[DD-PBE0] an O vacancy in amorphous In-Al-Zn oxide (In:Al:Zn = 3:1:2) (remark: a learned potential made the glass; leaves out levels buried in the valence band; some of its traps are shallow in r2SCAN, and may ionise in a larger cell): scatter (standard deviation) over sites of the occupied Kohn-Sham defect level, q = 0 = 0.55 eV
[HISS] O-site vacancy in amorphous quaternary In–Ga–Zn–O, In:Ga:Zn = 5:1:3 (remark: a learned potential made the glass; leaves out levels buried in the valence band; some of its traps are shallow in r2SCAN, and may ionise in a larger cell): scatter (standard deviation) over sites of the occupied Kohn-Sham defect level, q = 0 = 0.38 eV
[HSE06 (relaxed in HSE06)] hydrogen interstitial (H_i) in a-In-Ga-Sn-O with In:Ga:Sn = 4:1:1 (remark: a learned potential made the glass; not checked against measurements; leaves out levels buried in the valence band; some of its traps are shallow in r2SCAN, and may ionise in a larger cell): σ(ε_KS) of the filled defect level over sites, charge -1, OH group with two trapped electrons nearby = 0.39 eV
[r2SCAN] V_O in amorphous In-W-O (In:W = 14:1 at. ratio) (remark: a learned potential made the glass; probably too shallow; leaves out levels buried in the valence band; some of its traps are shallow in r2SCAN, and may ionise in a larger cell): scatter (standard deviation) over sites of the occupied Kohn-Sham defect level, q = 0 = 0.31 eV
[HISS] an O vacancy holding one H in amorphous Sn-Zn oxide (Sn:Zn = 1:2) (remark: a learned potential made the glass; not checked against measurements; leaves out levels buried in the valence band; some of its traps are shallow in r2SCAN, and may ionise in a larger cell): scatter (standard deviation) over sites of the occupied Kohn-Sham defect level, q = -1 = 0.63 eV